Computed values

Within r2SCAN+rVV10, a surface W atom (bonded to 10 W, and to Zn of the adsorbate; level with the adsorbate-free surface's top heavy atom; one of 4 alike) beside the adsorbed product of the step ZnEt* → Zn* + Et* (earlier: ZnEt2 dissociates at its bond to Et) on W(110) (clean surface) (areal coverage of 0.88 per square nanometer) (remark: the product may have lower forms) is found to have a length of the shortest tungsten–tungsten bond of 2.65 Å, a largest bonded W–W distance of 3.30 Å and a surface–adsorbate W–Zn bond length of 2.57 Å.